crystal, space group, method, low-frequency dielectric constant
B6P, R-3m, DFT (PBEsol), 8